Q: What does r2SCAN+rVV10 give for P2 Pb2 Yb1 (No. 166)?
A: The minimum Pb–P interatomic distance is 2.77 Å and the minimum Yb–P interatomic distance is 2.85 Å.

Q: What does r2SCAN give for hcp Ni (P63/mmc)?
A: The nearest-neighbour spacing d(Ni–Ni) is 2.45 Å.